Simulation summary

compound, space group, system, functional, remark, result
KCd4P3, R-3m, "+3% biaxial strain parallel to (0001), zero out-of-plane strain", PBEsol+D3(BJ), -, elastic strain energy 17.67 meV atom⁻¹; direction-averaged in-plane stress σip (positive for tension) 3.819 GPa
Na3OCl, Pm-3m, -2% (111) biaxial strain, GW (G0W0 from PBEsol), -, computed Eg 4.21 eV
SnHf3Se2Te6, P3m1, -, vdW-DF2, doubtful: it includes the strain energy of another functional's geometry, heat of formation -0.45 eV/atom
theta-Al2O3, -, +0.8% (001) biaxial strain, LDA, -, reciprocal of the direction-averaged inverse hole effective mass 3.912 m0
Hf2CrN3, I4/mmm, -, PBE, -, DOS within ~0.2 eV of EF 0.347 states/eV per atom; spin polarization near the Fermi level 6.99 %; maximum atom-resolved spin moment 2.592 μB
TiSSe, -, "sheet, on the lattice of ZrSSe", PBE, doubtful, electron affinity χ 5.52 eV
PbBiFeTiO6, Imm2, -0.5% (100) biaxial strain, LAK, -, maximum atom-resolved spin moment 4.059 μB
GdPtHgCd, F-43m, +1.6% uniaxial strain along [111], SevenNet-l3i5 (machine-learned potential), -, atomic volume 22.2 Å³/atom
NaGaSSe, R3m, -, rev-vdW-DF2, -, heat of formation -0.82 eV/atom
Be2Zn2STe3, Cm, "+3% biaxial strain in the (001) plane, other dimensions held", PW91, -, computed Eg 1.25 eV
SnLa2TiO6, R-3, -, r2SCAN, -, "ρ_calc 6.214 g/cm3; average nearest-neighbor distance ⟨dNN⟩ 2.101 Å; a-axis length 6.030 Å; c-axis lattice parameter 13.76 Å; ⟨dNN⟩ (Sn site, 6-fold coordination) 2.417 Å"
Hf2WTaO8, Cmmm, -3% (001) biaxial strain, LDA, -, a-axis length 6.518 Å; lattice constant b 6.657 Å; c-axis lattice parameter 6.310 Å; ρ_calc 10.31 g/cm3; average nearest-neighbor distance ⟨dNN⟩ 1.993 Å; shortest bond length from Ta to its first coordination sphere 1.965 Å
FeSbAsS, P4/nmm, -, r2SCAN, -, net magnetic moment μ 0.63 μB per atom
ZrCrN2, P4/mmm, -, MACE-MPA-0 (machine-learned potential), -, polycrystalline shear modulus in the Voigt-Reuss-Hill approximation 100.8 GPa; E_VRH 261.9 GPa; elastic tensor component C11 372.0 GPa; elastic tensor component C12 170.6 GPa; elastic tensor component C13 115.1 GPa; elastic tensor component C33 413.4 GPa
SnSi2Ge3, P3m1, +1% uniaxial strain along [0001], PBEsol, -, DOS within ~0.2 eV of EF 0.067 states/eV per atom; elastic strain energy 0.997 meV atom⁻¹; uniaxial stress (tension positive) 1.287 GPa
GaVO4, I-4m2, -, PBE0, -, computed Eg 2.17 eV
beta-Li2SO4, P21/c, -1.5% uniaxial strain along [010], r²SCAN+D3(BJ), doubtful, reciprocal of the direction-averaged inverse hole effective mass 6.215 m0
InS, -, two-dimensional crystal, PBE+SOC, -, VBM depth below vacuum 6.25 eV
InAlO3, R3c, +1% (0001) biaxial strain, PBEsol, -, (0001) out-of-plane strain -0.722 %
TiNbSi2, R-3m, -, PBEsol, -, heat of formation -0.39 eV/atom
SnSiO4, Cmmm, +0.8% uniaxial strain along [100], rigid-ion Morse (force field), -, atomic volume 10.1 Å³/atom
InGaSe2, -, "two-dimensional crystal, +1.5% equibiaxial in-plane strain", PBE0@PBE, -, computed lowest direct bandgap 2.693 eV
Fe3CoPtNi, P4mm, -, PBE, -, DOS within ~0.2 eV of EF 0.922 states/eV per atom; spin polarization near the Fermi level -62.55 %; maximum atom-resolved spin moment 2.782 μB
LaBiGa2O6, P4/mmm, P = 6 GPa, mBJ, doubtful, electron effective mass 0.81 m0